Simulation summary

Compound	Symmetry	System	Functional	Remark	Result
copper dialuminide	I4/mcm, tetragonal	isolated 3.11 nm thick (110) slab, [1-1-1] transport at 300 K, 29-atomic-layer slab with two Al-terminated surfaces, each cleaved 1.35 Å above the underlying Al layer, top side carrying an ordered H adlayer of 4.9 × 10¹⁴ atoms/cm²	RPBE on rescaled r2SCAN geometries	not checked against measurements	ballistic conductance per width (Fermi level shifted by -0.2 eV) 28.3 G₀/nm; ballistic conductance per width (Fermi level shifted by -0.1 eV) 29.1 G₀/nm; ballistic conductance per width (Fermi level shifted by +0.1 eV) 26.8 G₀/nm; ballistic conductance per width (Fermi level shifted by +0.2 eV) 26.5 G₀/nm
platinum dialuminide	Fm-3m, cubic	isolated 2.29 nm thick (110) slab, 11-monolayer film, J ∥ [1-10], 300 K	r2SCAN	not checked against measurements	ballistic conductance per width (Fermi level shifted by -0.2 eV) 20.2 G₀/nm; ballistic conductance per width (Fermi level shifted by -0.1 eV) 20.9 G₀/nm; ballistic conductance per width (Fermi level shifted by +0.1 eV) 20.8 G₀/nm; ballistic conductance per width (Fermi level shifted by +0.2 eV) 21.0 G₀/nm
tantalum phosphide	I4_1md, tetragonal	isolated 1.83 nm thick (100) slab, 11-monolayer film, J ∥ [001], 300 K	PBEsol on rescaled r2SCAN geometries	not checked against measurements; functionals differ widely on its moments	ballistic conductance per width 1.86 G₀/nm; ballistic conductance per cross-sectional area 0.0792 ×10¹⁵ S/m²; ratio to the bulk's ballistic conductance per area 3.28; ratio to the bulk's conductivity (at the same constant relaxation time) 1.39
Al3Ni2	P-3m1, trigonal	isolated 1 nm thick (11-20) slab, 5-monolayer film, J ∥ [0001], 300 K	PBEsol on rescaled r2SCAN geometries	not checked against measurements	ballistic conductance per width (Fermi level shifted by -0.2 eV) 8.63 G₀/nm; ballistic conductance per width (Fermi level shifted by -0.1 eV) 7.98 G₀/nm; ballistic conductance per width (Fermi level shifted by +0.1 eV) 6.31 G₀/nm; ballistic conductance per width (Fermi level shifted by +0.2 eV) 6.48 G₀/nm
Ni	Fm-3m	free-standing 0.8 nm thick (111) film, 4 atomic layers, 300 K, current along [10-1]	RPBE on rescaled PBEsol geometries	not checked against measurements	ballistic conductance per width (Fermi level shifted by -0.2 eV) 16.5 G₀/nm; ballistic conductance per width (Fermi level shifted by -0.1 eV) 16.8 G₀/nm; ballistic conductance per width (Fermi level shifted by +0.1 eV) 16.5 G₀/nm; ballistic conductance per width (Fermi level shifted by +0.2 eV) 16.1 G₀/nm
niobium arsenide	I4_1md, tetragonal	isolated 1.13 nm thick (112) slab, 10 atomic planes, asymmetric terminations, Nb-terminated upper surface with an ordered array of 3.2 O adatoms per nm², 300 K, current parallel to [1-10]	PBEsol + non-self-consistent spin-orbit coupling on rescaled r2SCAN geometries	not checked against measurements; functionals differ widely on its moments	ballistic conductance per width (Fermi level shifted by -0.2 eV) 1.16 G₀/nm; ballistic conductance per width (Fermi level shifted by -0.1 eV) 1.46 G₀/nm; ballistic conductance per width (Fermi level shifted by +0.1 eV) 2.07 G₀/nm; ballistic conductance per width (Fermi level shifted by +0.2 eV) 2.93 G₀/nm
tantalum mononitride	P-6m2, hexagonal	isolated 2.94 nm thick (11-20) slab, 20-monolayer film, J ∥ [1-100], 300 K	PBEsol on rescaled r2SCAN geometries	not checked against measurements	ballistic conductance per width (Fermi level shifted by -0.2 eV) 5.11 G₀/nm; ballistic conductance per width (Fermi level shifted by -0.1 eV) 4.65 G₀/nm; ballistic conductance per width (Fermi level shifted by +0.1 eV) 4.38 G₀/nm; ballistic conductance per width (Fermi level shifted by +0.2 eV) 4.89 G₀/nm
ZrSi2	Cmcm	free-standing 1.91 nm thick (110) film, 32 atomic layers, both faces Si-terminated and cut 0.37 Å above the next Si layer, 300 K, current along [1-10]	PBEsol on rescaled r2SCAN geometries	not checked against measurements	ballistic conductance per width 4.16 G₀/nm; ballistic conductance per cross-sectional area 0.170 ×10¹⁵ S/m²; ratio to the bulk's ballistic conductance per area 0.703; ratio to the bulk's conductivity (at the same constant relaxation time) 0.375
cobalt disilicide	Fm-3m, cubic	isolated 1.13 nm thick (110) slab, slab of 6 atomic layers, ordered Cl adlayer (5 atoms/nm²) on the top surface, 300 K, transport along [1-10]	RPBE on rescaled r2SCAN geometries	not checked against measurements	ballistic conductance per width 8.24 G₀/nm; ballistic conductance per cross-sectional area 0.559 ×10¹⁵ S/m²; ratio to the bulk's ballistic conductance per area 0.714; ratio to the bulk's conductivity (at the same constant relaxation time) 0.535; ratio to the clean film's ballistic conductance (along the same crystal direction) 0.875
TaAs	I41md	free-standing 0.59 nm thick (001) film, 4 atomic layers, unlike faces with the top one Ta-terminated, with 8.4 O atoms/nm² adsorbed in an ordered layer on the top face, 300 K, current along the more conductive in-plane <100> axis	RPBE on rescaled r2SCAN geometries	not checked against measurements	ballistic conductance per width (Fermi level shifted by -0.2 eV) 3.36 G₀/nm; ballistic conductance per width (Fermi level shifted by -0.1 eV) 3.91 G₀/nm; ballistic conductance per width (Fermi level shifted by +0.1 eV) 4.29 G₀/nm; ballistic conductance per width (Fermi level shifted by +0.2 eV) 4.24 G₀/nm
Al3Os2	I4/mmm, tetragonal	isolated 3.09 nm thick (101) slab, 51 atomic layers, symmetric Al termination, as-cut d_12 = 0.59 Å to the subsurface Al layer, T = 300 K, I ∥ [010]	RPBE on rescaled r2SCAN geometries	not checked against measurements; functionals differ widely on its moments	ballistic conductance per width (Fermi level shifted by -0.2 eV) 27.6 G₀/nm; ballistic conductance per width (Fermi level shifted by -0.1 eV) 22.6 G₀/nm; ballistic conductance per width (Fermi level shifted by +0.1 eV) 19.5 G₀/nm; ballistic conductance per width (Fermi level shifted by +0.2 eV) 16.7 G₀/nm
titanium disilicide	Fddd, orthorhombic	isolated 0.87 nm thick (111) slab, a < b < c setting, 14 atomic layers, Si-terminated on both faces with the cut 0.28 Å above the next Si layer, ordered Cl adlayer of 4.4 atoms/nm² on the top face, 300 K, current along [10-1]	r2SCAN	not checked against measurements	ballistic conductance per width (Fermi level shifted by -0.2 eV) 4.00 G₀/nm; ballistic conductance per width (Fermi level shifted by -0.1 eV) 3.69 G₀/nm; ballistic conductance per width (Fermi level shifted by +0.1 eV) 4.32 G₀/nm; ballistic conductance per width (Fermi level shifted by +0.2 eV) 4.11 G₀/nm
scandium trialuminide	Pm-3m, cubic	isolated 0.71 nm thick (111) slab, 3-monolayer film, J ∥ [10-1], 300 K	r2SCAN	not checked against measurements; very sensitive to the Fermi level	ballistic conductance per width 2.51 G₀/nm; ballistic conductance per cross-sectional area 0.274 ×10¹⁵ S/m²; ratio to the bulk's ballistic conductance per area 0.480; ratio to the bulk's conductivity (at the same constant relaxation time) 0.176
Ta2N	P-3m1	free-standing 1.17 nm thick (01-11) film, 15 atomic layers, both faces Ta-terminated and cut 0.18 Å above the next N layer, 300 K, current along [11-2-3]	r2SCAN	not checked against measurements	ballistic conductance per width 8.69 G₀/nm; ballistic conductance per cross-sectional area 0.576 ×10¹⁵ S/m²; ratio to the bulk's ballistic conductance per area 0.663; ratio to the bulk's conductivity (at the same constant relaxation time) 0.361
molybdenum	Im-3m, cubic	isolated 1.18 nm thick (111) slab, slab of 13 atomic layers, ordered F adlayer (5.8 atoms/nm²) on the top surface, 300 K, transport along [1-21]	r2SCAN	not checked against measurements	ballistic conductance per width (Fermi level shifted by -0.2 eV) 7.01 G₀/nm; ballistic conductance per width (Fermi level shifted by -0.1 eV) 6.98 G₀/nm; ballistic conductance per width (Fermi level shifted by +0.1 eV) 6.78 G₀/nm; ballistic conductance per width (Fermi level shifted by +0.2 eV) 5.41 G₀/nm
Al3Pd2	P-3m1, trigonal	isolated 0.44 nm thick (10-10) slab, 4 atomic layers, Al-terminated on both sides, T = 300 K, transport along [1-210]	RPBE on rescaled r2SCAN geometries	not checked against measurements	ballistic conductance per width (Fermi level shifted by -0.2 eV) 2.89 G₀/nm; ballistic conductance per width (Fermi level shifted by -0.1 eV) 2.25 G₀/nm; ballistic conductance per width (Fermi level shifted by +0.1 eV) 4.43 G₀/nm; ballistic conductance per width (Fermi level shifted by +0.2 eV) 4.55 G₀/nm
CoSi	P213	free-standing 0.62 nm thick (110) film, 12 atomic layers, both faces Si-terminated and cut 0.58 Å above the next Co/Si layer, with 3.7 F atoms/nm² adsorbed in an ordered layer on the top face, 300 K, current along [1-10]	RPBE on rescaled r2SCAN geometries	not checked against measurements; functionals differ widely on its moments	ballistic conductance per width 2.14 G₀/nm; ballistic conductance per cross-sectional area 0.264 ×10¹⁵ S/m²; ratio to the bulk's ballistic conductance per area 3.49; ratio to the bulk's conductivity (at the same constant relaxation time) 3.85; share of the ballistic conductance in the majority spin channel 74 %; ratio to the clean film's ballistic conductance (along the same crystal direction) 0.773
diplatinum silicide	I4/mmm, tetragonal	isolated 1.83 nm thick (112) slab, 9-monolayer film, J ∥ [11-1], 300 K	RPBE on rescaled r2SCAN geometries	not checked against measurements	ballistic conductance per width 11.9 G₀/nm; ballistic conductance per cross-sectional area 0.498 ×10¹⁵ S/m²; ratio to the bulk's ballistic conductance per area 0.634; ratio to the bulk's conductivity (at the same constant relaxation time) 0.447
Au	Fm-3m	free-standing 0.71 nm thick (111) film, 3 atomic layers, with 6.8 F atoms/nm² adsorbed in an ordered layer on the top face, 300 K, current along [10-1]	PBEsol on rescaled r2SCAN geometries	not checked against measurements	ballistic conductance per width 5.61 G₀/nm; ballistic conductance per cross-sectional area 0.615 ×10¹⁵ S/m²; ratio to the bulk's ballistic conductance per area 0.669; ratio to the bulk's conductivity (at the same constant relaxation time) 0.471; ratio to the clean film's ballistic conductance (along the same crystal direction) 0.616
rhenium	P6_3/mmc, hexagonal	isolated 0.48 nm thick (10-10) slab, 4 atomic layers, both surfaces Re-terminated and cleaved 0.80 Å above the next layer, T = 300 K, transport along [1-210]	PBEsol on rescaled r2SCAN geometries	not checked against measurements	ballistic conductance per width (Fermi level shifted by -0.2 eV) 9.46 G₀/nm; ballistic conductance per width (Fermi level shifted by -0.1 eV) 9.66 G₀/nm; ballistic conductance per width (Fermi level shifted by +0.1 eV) 9.32 G₀/nm; ballistic conductance per width (Fermi level shifted by +0.2 eV) 9.00 G₀/nm
Ag	Fm-3m	free-standing 0.71 nm thick (111) film, 3 atomic layers, with 6.9 Cl atoms/nm² adsorbed in an ordered layer on the top face, 300 K, current along [1-21]	PBEsol on rescaled r2SCAN geometries	not checked against measurements; the adsorbed atoms are so close that they probably repel and overlap	ballistic conductance per width 7.53 G₀/nm; ballistic conductance per cross-sectional area 0.831 ×10¹⁵ S/m²; ratio to the bulk's ballistic conductance per area 0.939; ratio to the bulk's conductivity (at the same constant relaxation time) 0.585; ratio to the clean film's ballistic conductance (along the same crystal direction) 0.895
OsAl	Pm-3m	free-standing 0.21 nm thick (110) film, 1 atomic layer, 300 K, current along [1-10]	r2SCAN	not checked against measurements; the relaxation wasn't fully converged; magnetic here, unlike the bulk, perhaps spuriously	ballistic conductance per width 4.16 G₀/nm; ballistic conductance per cross-sectional area 1.52 ×10¹⁵ S/m²; ratio to the bulk's ballistic conductance per area 1.12; ratio to the bulk's conductivity (at the same constant relaxation time) 1.56; share of the ballistic conductance in the majority spin channel 47 %
Al3Pt2	P-3m1, trigonal	isolated 3.11 nm thick (0001) slab, 30-atomic-layer slab, both surfaces Al-terminated, unrelaxed spacing of 0.97 Å to the subsurface Pt layer, T = 300 K, transport along [11-20]	RPBE on rescaled r2SCAN geometries	not checked against measurements	ballistic conductance per width (Fermi level shifted by -0.2 eV) 20.2 G₀/nm; ballistic conductance per width (Fermi level shifted by -0.1 eV) 20.0 G₀/nm; ballistic conductance per width (Fermi level shifted by +0.1 eV) 17.6 G₀/nm; ballistic conductance per width (Fermi level shifted by +0.2 eV) 16.3 G₀/nm
copper	Fm-3m, cubic	isolated 1.14 nm thick (110) slab, slab of 9 atomic layers, ordered F adlayer (5.5 atoms/nm²) on the top surface, 300 K, transport along [001]	RPBE on rescaled r2SCAN geometries	not checked against measurements	ballistic conductance per width 11.4 G₀/nm; ballistic conductance per cross-sectional area 0.756 ×10¹⁵ S/m²; ratio to the bulk's ballistic conductance per area 0.719; ratio to the bulk's conductivity (at the same constant relaxation time) 0.537; ratio to the clean film's ballistic conductance (along the same crystal direction) 0.846